Calculated properties

compound, space group, system, theory, remark, calculated band gap [eV], experiment
MgYAuCu, F-43m, -, r2SCAN, -, 0.00, -
CaHN, Pnma, -, HSE06, -, 3.43, -
red lead, Pbam, -, AK13, -, 1.71, Pb3O4 (P42/mbc): band gap 2.1 eV (diffuse reflectance spectroscopy)
Rb2Ag2SeTe, P-6m2, -2% biaxial strain in the (10-10) plane, HSE06, -, 0.65, -
BeAu2GeO4, I-4, -, HSE06, doubtful, 0.49, -
CsAg2Bi, Pmmn, -, r2SCAN+rVV10, -, 0.00, -
Mg2SnSiO6, R3, -, HSE06, -, 5.40, -
ZnSc2SSe3, P1, -, HSE06, -, 2.82, -
ScZr3, P-6m2, -, HISS+SOC, -, 0.00, -
Al2PtPd, P4/mmm, constrained to the Mg2PtPd lattice, HSE06, -, 0.00, -
Ni2AgGe, P4/mmm, -, HSE06, doubtful: it relaxed to a cell whose proportions differ from the given one's by over 8%, 0.00, -
NaLi2MoF6, R-3, -, TASK, -, 3.75, -
Ni2CuAl3, Cmmm, 10 GPa, HSE06, -, 0.00, -
ordered Sn0.375Ge0.375Si0.25, P3m1, -, HSE06, -, 0.00, -
Ag6In, C2/m, -, r2SCAN+SOC, -, 0.00, -
CaCu4As2, R-3m, -, BEEF-vdW, -, 0.00, -
ZrAuAg2, I4/mmm, -, HSE06, -, 0.00, -
ordered PbGe3.5Si1.5, P3m1, -, HSE06, -, 0.00, -
ordered Hg0.4Zn0.6Se0.8Te0.2, R3m, (0001) in-plane biaxial strain of +1%, HSE06, -, 0.67, -
YPdZnGa2, I-4m2, -, LDA, -, 0.00, -
ZrTiPt, P4/nmm, -, HSE03, -, 0.00, -
copper aluminum diselenide, P63/mmc, -, r2SCAN, -, 1.30, CuAlSe2 (I-42d): band gap 2.6 eV
Sr2Zn, I4/mmm, -, rMS-RPBEl, -, 0.00, -
K2SnHfSe4, P2/m, "[100], [010] shear strain component = +3.38%", HSE06, -, 0.61, -
Co4MnFe3, Im-3m, -, PBEsol+SOC, -, 0.00, -
Au2ZnSiS4, Pmn21, (001) in-plane biaxial strain of -3.6%, TASK, -, 2.42, -
Na2RbPS4, I-42m, -, DD-r2SCANH, -, 5.04, -
SrNa2SiS3Se, Cm, -, HSE06, -, 3.81, -
K2AuCuTe2, P-6m2, -, HSE06, -, 0.35, -
Zn2Pb3Te5, I-4m2, constrained to the Zn2Hg3Te5 lattice, r2SCAN, -, 0.21, -
ordered Sn0.8Si0.2S0.8Se1.2, P3m1, -, MGGAC, -, 1.07, -
LaZnAl, P-6m2, -, HSE06, -, 0.00, -